Calculated properties

amorphous InGaZnO4 with 6.9 OH per nm², Ta atom (bonded to 5 Cl, and to O of the surface) of intact adsorbed TaCl5, coverage 0.86 per nm² / r2SCAN+rVV10 (remark: one small patch, and a learned potential made the glass; the surface is metastable, as it has a lower form; at best metastable, as a reacted form is lower; a bond of the surface opens) / minimum Ta–Cl bond length: 2.29 Å / longest Ta–Cl bond length: 2.63 Å / bond length between adsorbate Ta and surface O: 1.82 Å / Δz above the uppermost heavy atom of the adsorbate-free surface: 1.7 Å
bare (110)-oriented molybdenum surface, Ta atom (bonded to 5 Cl, and to 2 Mo of the surface) of intact adsorbed TaCl5, adsorbed at an areal density of 0.89/nm² / r2SCAN+rVV10 (remark: at best metastable, as a reacted form is lower) / minimum Ta–Cl bond length: 2.39 Å / longest Ta–Cl bond length: 2.53 Å / bond length between adsorbate Ta and surface Mo: 2.68 Å / Δz above the uppermost heavy atom of the adsorbate-free surface: 2.3 Å